First-principles data

cubic Y2O3 in Ia-3, Cl on O's site, charge -1, spin 1, about C1 symmetry, nucleus: Y with 5 O at 2.18 to 2.45 Å and 1 Cl at 2.66 Å, with the most spin
functional: HSE06 hybrid DFT
remark: hardly checked against measurements for such a metal; the orbital term is left out, and may be large; the isotropic part lacks core polarization
principal ⁸⁹Y hyperfine value (smallest in size): -41.5 MHz
principal ⁸⁹Y hyperfine value (middle in size): -42.4 MHz
principal ⁸⁹Y hyperfine value (largest in size): -49.2 MHz